{"formula": "AlMe2Cl adsorbed on β-Si3N4(0001) with 6.0 Cl and 6.0 NH per nm²", "case": "coverage 0.67 per nm², intact", "xc": "r2SCAN+rVV10", "remark": "at best metastable, as a reacted form is lower in r2SCAN+rVV10", "deformation energy of the surface [eV]": 0.02, "deformation energy of the adsorbate [eV]": 0.04, "interaction energy of the deformed adsorbate and surface [eV]": -0.49, "nonlocal dispersion term of the adsorption energy [eV]": -0.25}
{"formula": "Hf(OiPr)4 adsorbed on amorphous SiO2 with 4.1 OH per nm²", "case": "molecular adsorption, coverage 0.34 nm⁻²", "xc": "r2SCAN+rVV10", "remark": "one small patch, and a learned potential made the glass; the surface is metastable, as it has a lower form; at best metastable, as a reacted form is lower in r2SCAN+rVV10", "deformation energy of the surface [eV]": 0.21, "deformation energy of the adsorbate [eV]": 0.42, "interaction energy of the deformed adsorbate and surface [eV]": -2.23, "nonlocal dispersion term of the adsorption energy [eV]": -0.68}
{"formula": "XeF2 on the hydroxylated (0001) surface of hexagonal La2O3 carrying 10.0 OH groups per nm²", "case": "molecular adsorption, coverage 0.83 nm⁻²", "xc": "r2SCAN+rVV10", "remark": "one of several forms of this termination; the surface is metastable, as it has a lower form; at best metastable, as a reacted form is lower in r2SCAN+rVV10", "deformation energy of the surface [eV]": 0.12, "deformation energy of the adsorbate [eV]": 0.01, "interaction energy of the deformed adsorbate and surface [eV]": -0.61, "nonlocal dispersion term of the adsorption energy [eV]": -0.20, "zero-point energy change on adsorption [eV]": 0.01, "highest harmonic wavenumber of the adsorbate [cm-1]": 512}
{"formula": "atomic Cl adsorbed on bare NiSi(010), in the setting Pnma, whose b is the shortest axis", "case": "surface concentration 0.89E14 cm-2", "xc": "r2SCAN+rVV10", "remark": "the thin slab distorts; the surface is metastable, as it has a lower form", "deformation energy of the surface [eV]": 0.05, "interaction energy of the deformed adsorbate and surface [eV]": -3.96, "nonlocal dispersion term of the adsorption energy [eV]": -0.13, "zero-point energy change on adsorption [eV]": 0.03, "highest harmonic wavenumber of the adsorbate [cm-1]": 504}
{"formula": "GeH4/freestanding 1L-MoS2 with V_S in the top S plane at a concentration of 1 per 16 sites of that plane", "case": "molecular adsorption, coverage 0.72 nm⁻²", "xc": "r2SCAN+rVV10", "deformation energy of the surface [eV]": 0.00, "deformation energy of the adsorbate [eV]": 0.00, "interaction energy of the deformed adsorbate and surface [eV]": -0.22, "nonlocal dispersion term of the adsorption energy [eV]": -0.16, "zero-point energy change on adsorption [eV]": 0.01, "highest harmonic wavenumber of the adsorbate [cm-1]": 2169}
{"formula": "CH4 adsorbed on hydroxylated monoclinic HfO2(-111), with 2.3 terminal OH and 2.3 bridging OH per nm²", "case": "coverage 0.76 per nm², intact", "xc": "r2SCAN+rVV10", "deformation energy of the surface [eV]": 0.02, "deformation energy of the adsorbate [eV]": 0.01, "interaction energy of the deformed adsorbate and surface [eV]": -0.33, "nonlocal dispersion term of the adsorption energy [eV]": -0.15, "zero-point energy change on adsorption [eV]": 0.04, "highest harmonic wavenumber of the adsorbate [cm-1]": 3141}
{"formula": "CoCp(CO)2 adsorbed on bare CoSi2(111), ending in a Si-Co-Si trilayer", "case": "molecular adsorption, coverage 0.91 nm⁻²", "xc": "r2SCAN+rVV10", "remark": "partly dissociated, with a bond stretched by over 18%", "deformation energy of the surface [eV]": 0.71, "deformation energy of the adsorbate [eV]": 2.10, "interaction energy of the deformed adsorbate and surface [eV]": -4.65, "nonlocal dispersion term of the adsorption energy [eV]": -0.64}
{"formula": "imidazole adsorbed on bare Ru(0001)", "case": "coverage 0.99 per nm², intact", "xc": "r2SCAN+rVV10", "deformation energy of the surface [eV]": 0.26, "deformation energy of the adsorbate [eV]": 1.44, "interaction energy of the deformed adsorbate and surface [eV]": -3.73, "nonlocal dispersion term of the adsorption energy [eV]": -0.59}